KNaBe2P2 (space group P21/m) by r2SCAN meta-GGA => formation energy -0.5 eV per atom
Ti2MoGe6 (space group C222) by r2SCAN meta-GGA => density 7.48 g/cm³, energy above competing phases 46 meV/atom, cohesive energy 4.55 eV/atom, states at Fermi level 0.28 per eV per atom
CrWN2 (space group Cmcm) by r2SCAN meta-GGA => formation energy -0.6 eV per atom
Ac2NiReO6 (space group P21/c) by r2SCAN+U => formation energy -2.7 eV per atom
vacancy-ordered double perovskite Cs₂TiI₆ by r2SCAN meta-GGA => formation energy -1.3 eV per atom
Al2O2BrCl (space group Pmm2) by r2SCAN+rVV10 => calculated band gap 5.0 eV
Tl₂HfF₆ (space group P3̄m1) by r2SCAN meta-GGA => magnetic moment 0.0 μB per atom
GdPtAs (space group P6̄m2) by r2SCAN meta-GGA => bulk modulus 118 GPa
BaB₂O₃F₂ (space group P3) by GGA-PBE => density 4.17 g/cm³, energy above competing phases 24 meV/atom, cohesive energy 6.19 eV/atom
Ba3MnO4 (space group R-3c) by r2SCAN+rVV10 => bulk modulus 80 GPa
WOCl₃ (space group P4₂nm) by r2SCAN+rVV10 => formation energy -1.5 eV per atom; vs experiment: WOCl3 (phase not stated): formation enthalpy -694.1 kJ/mol (single crystal)
GeHCl₃ (space group P2₁/c) by r2SCAN+D4 => calculated least direct gap 5.13 eV
CsRbS (space group Pnma) by r2SCAN+rVV10 => density 3.82 g/cm³, energy above competing phases -22 meV/atom, cohesive energy 2.84 eV/atom
SrPdGe (space group Pnma) by r2SCAN meta-GGA => magnetic moment 0.0 μB per atom
TlScCr₂O₈ (space group P3̄m1) by r2SCAN meta-GGA => magnetic moment 0.0 μB per atom
BaVO3 (space group Pm-3m) by HSE06 hybrid DFT => calculated least direct gap 0.86 eV